Computed values

Mo(110), with half a layer of O in threefold hollows (2×1), O atom (bonded to H and C; donating an H bond to O) of intact adsorbed CF3COOH, coverage 0.89 per nm² / r²SCAN+rVV10 (remark: at best metastable, as a reacted form is lower) / d_O-H: 1.09 angstrom / d_O-C: 1.27 angstrom / hydrogen-bond distance from the donated H to the O acceptor: 1.38 angstrom / vertical offset Δz from the highest non-H atom of the pre-adsorption surface: 2.3 angstrom
amorphous SiO₂ capped with amorphous HfO₂, interstitial H (charge -1; 3.0 Å into the amorphous HfO2 from the interface; nearest its centre are H at 0.0 Å, Hf at 1.9 Å and Hf at 2.0 Å) in a stack / PBEsol on HSE06 geometries (remark: atoms' shifts narrowly missed their lab check; one small model of the interface) / defect-induced initial-state ΔEB(Hf 4f) for one atom at a distance of 3.6 Å from the defect center: -0.17 eV / defect-induced initial-state ΔEB(O 1s) for one atom at a distance of 3.7 Å from the defect center: -0.27 eV / defect-induced initial-state ΔEB(Hf 4f) for one atom at a distance of 3.8 Å from the defect center: -0.28 eV
rutile TiO₂, O vacancy defect, charge +1, spin 1/2, about Cs symmetry, nucleus: Ti with 6 O at 1.91 to 1.99 Å, 3.51 Å from the atom with the most spin / r²SCAN on HSE06 geometries (remark: hardly checked against measurements for such a metal; the defect's images may have set the spin's place; its structure isn't quite that of the measured centre; the orbital term is left out, and may be large; in a test radical the isotropic part was over 25% off the all-electron value) / dipolar hyperfine constant T for ⁴⁷Ti (A∥ = a_iso + 2T): -0.50 MHz
SiO₂(101) surface (α-cristobalite) bearing 4.9 OH/nm² as single silanols, reaction O-GaMe2* → O-Ga(CH2)* + CH4 (hydrogen transfer between ligands; following O-H* + GaMe3 → O-GaMe2* + CH4; the grafted Ga is bonded to one O and one OH of the surface), 1.63 nm² slab cell / r²SCAN+rVV10 / transition-state interatomic distance of the H–C bond made in the reaction: 1.37 angstrom / R(C-H) in the transition-state geometry, bond broken: 1.63 angstrom / R(Ga-C) in the transition-state geometry, bond broken: 2.26 angstrom / lower bound on the imaginary vibrational wavenumber of the transition state: 1461 cm-1
orthorhombic Si₂N₂O in Cmc2₁, defect pair of a B-on-Si substitution and a N vacancy defect, charge state 0 / r2SCAN (remark: such values missed their lab check) / initial-state ΔBE(N 1s) vs. defect-free crystal (single atom at r = 3.6 Å from defect center): 0.01 eV / initial-state ΔBE(O 1s) vs. defect-free crystal (single atom at r = 3.6 Å from defect center): 0.02 eV / initial-state ΔBE(N 1s) vs. defect-free crystal (single atom at r = 3.8 Å from defect center): -0.11 eV / initial-state ΔBE(Si 2p) vs. defect-free crystal (single atom at r = 4.2 Å from defect center): -0.17 eV / initial-state ΔBE(N 1s) vs. defect-free crystal (single atom at r = 4.4 Å from defect center): 0.12 eV
Langmuir–Hinshelwood step HI* + O* → OH* + I* on Al/Ir-terminated IrAl(110) / optB88-vdW//rev-vdW-DF2 (remark: not checked against measurements) / reaction energy with each species adsorbed separately: -1.31 eV
reaction of adsorbed N,N'-diisopropylacetamidinate with adsorbed H₂O₂ to give adsorbed N,N'-diisopropylacetamidine and adsorbed OOH on Cu(111), HiPr-amd: N,N'-diisopropylacetamidine, iPr-amd: N,N'-diisopropylacetamidinate / r²SCAN+rVV10//rev-vdW-DF2 (remark: not checked against measurements) / reaction energy with each species adsorbed separately: -0.33 eV
the reaction C2H2* → CHC* + H* on Rh(111) / harmonic transition-state theory on optB88-vdW//rev-vdW-DF2 (remark: the same calculation in rev-vdW-DF2 missed its lab check on barriers) / log10(k1/s⁻¹), forward step, T = 200 °C: 3.3 / log10(k1/s⁻¹), forward step, T = 300 °C: 5.1 / log10(k1/s⁻¹), forward step, T = 400 °C: 6.4 / log₁₀(k_−1/s⁻¹), reverse step, per site with θ = 1 for each reacting adsorbate, T = 300 °C: 7.3 / base-10 logarithm of the reactive sticking coefficient at 300 °C: 0.0